{"formula": "Cr2FeCo9", "sg": "P4/mmm", "xc": "DFT (r2SCAN)", "abs. cross section per particle volume (small sphere in water, 400–700 nm) [μm²/μm³]": 10, "abs. cross section per particle volume (small sphere in water, 700–1350 nm) [μm²/μm³]": 3.1}
{"formula": "CaLa2Rh4Sn3", "sg": "P-4m2", "xc": "DFT (r2SCAN)", "abs. cross section per particle volume (small sphere in water, 400–700 nm) [μm²/μm³]": 16, "abs. cross section per particle volume (small sphere in water, 700–1350 nm) [μm²/μm³]": 6.9}
{"formula": "Ca2Au2GaAl3", "sg": "Cm", "xc": "DFT (r2SCAN)", "abs. cross section per particle volume (small sphere in water, 400–700 nm) [μm²/μm³]": 13, "abs. cross section per particle volume (small sphere in water, 700–1350 nm) [μm²/μm³]": 6.6}
{"formula": "Li2BaCd2Ge2", "sg": "R-3m", "xc": "DFT (r2SCAN)", "abs. cross section per particle volume (small sphere in water, 400–700 nm) [μm²/μm³]": 14, "abs. cross section per particle volume (small sphere in water, 700–1350 nm) [μm²/μm³]": 4.8}
{"formula": "VCoCuAl", "sg": "F-43m", "xc": "DFT (r2SCAN)", "abs. cross section per particle volume (small sphere in water, 400–700 nm) [μm²/μm³]": 11, "abs. cross section per particle volume (small sphere in water, 700–1350 nm) [μm²/μm³]": 4.8}
{"formula": "CaGa", "sg": "I4/mmm", "xc": "DFT (r2SCAN)", "abs. cross section per particle volume (small sphere in water, 400–700 nm) [μm²/μm³]": 23, "abs. cross section per particle volume (small sphere in water, 700–1350 nm) [μm²/μm³]": 4.9}
{"formula": "HfMnB4", "sg": "P6/mmm", "xc": "DFT (r2SCAN)", "abs. cross section per particle volume (small sphere in water, 400–700 nm) [μm²/μm³]": 15, "abs. cross section per particle volume (small sphere in water, 700–1350 nm) [μm²/μm³]": 5.2}
{"formula": "LaAu4Zn9", "sg": "I4/mcm", "xc": "DFT (r2SCAN)", "abs. cross section per particle volume (small sphere in water, 400–700 nm) [μm²/μm³]": 15, "abs. cross section per particle volume (small sphere in water, 700–1350 nm) [μm²/μm³]": 4.1}
{"formula": "Zn2In2Ga3", "sg": "C2/m", "xc": "DFT (r2SCAN)", "abs. cross section per particle volume (small sphere in water, 400–700 nm) [μm²/μm³]": 3.6, "abs. cross section per particle volume (small sphere in water, 700–1350 nm) [μm²/μm³]": 1.0}
{"formula": "Ca3Au9Sb2", "sg": "Immm", "xc": "DFT (r2SCAN)", "abs. cross section per particle volume (small sphere in water, 400–700 nm) [μm²/μm³]": 22, "abs. cross section per particle volume (small sphere in water, 700–1350 nm) [μm²/μm³]": 4.4}
{"formula": "HfPdPt", "sg": "I4mm", "xc": "DFT (r2SCAN)", "abs. cross section per particle volume (small sphere in water, 400–700 nm) [μm²/μm³]": 12, "abs. cross section per particle volume (small sphere in water, 700–1350 nm) [μm²/μm³]": 6.9}
{"formula": "Mg2Pd3Au3", "sg": "Pmmm", "xc": "DFT (r2SCAN)", "abs. cross section per particle volume (small sphere in water, 400–700 nm) [μm²/μm³]": 19, "abs. cross section per particle volume (small sphere in water, 700–1350 nm) [μm²/μm³]": 4.4}
{"formula": "Fe2CrGa", "sg": "F-43m", "xc": "DFT (r2SCAN)", "abs. cross section per particle volume (small sphere in water, 400–700 nm) [μm²/μm³]": 14, "abs. cross section per particle volume (small sphere in water, 700–1350 nm) [μm²/μm³]": 3.8}
{"formula": "La3IrNSe", "sg": "P21/m", "xc": "r2SCAN+rVV10", "abs. cross section per particle volume (small sphere in water, 400–700 nm) [μm²/μm³]": 8.0, "abs. cross section per particle volume (small sphere in water, 700–1350 nm) [μm²/μm³]": 5.5}
{"formula": "LaNiGeSi", "sg": "Cmcm", "xc": "DFT (r2SCAN)", "abs. cross section per particle volume (small sphere in water, 400–700 nm) [μm²/μm³]": 15, "abs. cross section per particle volume (small sphere in water, 700–1350 nm) [μm²/μm³]": 6.6}
{"formula": "Fe5B2P", "sg": "I4/mcm", "xc": "DFT (r2SCAN)", "abs. cross section per particle volume (small sphere in water, 400–700 nm) [μm²/μm³]": 17, "abs. cross section per particle volume (small sphere in water, 700–1350 nm) [μm²/μm³]": 5.5}
{"formula": "Ba2Zn4GaSi3", "sg": "P-4m2", "xc": "DFT (r2SCAN)", "abs. cross section per particle volume (small sphere in water, 400–700 nm) [μm²/μm³]": 11, "abs. cross section per particle volume (small sphere in water, 700–1350 nm) [μm²/μm³]": 7.2}
{"formula": "Sr2RhPdIn4", "sg": "Amm2", "xc": "DFT (r2SCAN)", "abs. cross section per particle volume (small sphere in water, 400–700 nm) [μm²/μm³]": 21, "abs. cross section per particle volume (small sphere in water, 700–1350 nm) [μm²/μm³]": 6.4}
{"formula": "Ca2Mg3Pd2", "sg": "C2/m", "xc": "DFT (r2SCAN)", "abs. cross section per particle volume (small sphere in water, 400–700 nm) [μm²/μm³]": 38, "abs. cross section per particle volume (small sphere in water, 700–1350 nm) [μm²/μm³]": 3.4}
{"formula": "Ni5Ga2Te4", "sg": "P-3m1", "xc": "r2SCAN+rVV10", "abs. cross section per particle volume (small sphere in water, 400–700 nm) [μm²/μm³]": 17, "abs. cross section per particle volume (small sphere in water, 700–1350 nm) [μm²/μm³]": 5.5}
{"formula": "NbVRh", "sg": "Imma", "xc": "DFT (r2SCAN)", "abs. cross section per particle volume (small sphere in water, 400–700 nm) [μm²/μm³]": 9.5, "abs. cross section per particle volume (small sphere in water, 700–1350 nm) [μm²/μm³]": 3.2}
{"formula": "CaLaPt2", "sg": "Fm-3m", "xc": "DFT (r2SCAN)", "abs. cross section per particle volume (small sphere in water, 400–700 nm) [μm²/μm³]": 19, "abs. cross section per particle volume (small sphere in water, 700–1350 nm) [μm²/μm³]": 8.2}
{"formula": "La2Mg2In3", "sg": "Cmcm", "xc": "DFT (r2SCAN)", "abs. cross section per particle volume (small sphere in water, 400–700 nm) [μm²/μm³]": 18, "abs. cross section per particle volume (small sphere in water, 700–1350 nm) [μm²/μm³]": 4.2}
{"formula": "MgHf4N5", "sg": "I4/m", "xc": "DFT (r2SCAN)", "abs. cross section per particle volume (small sphere in water, 400–700 nm) [μm²/μm³]": 53, "abs. cross section per particle volume (small sphere in water, 700–1350 nm) [μm²/μm³]": 3.8}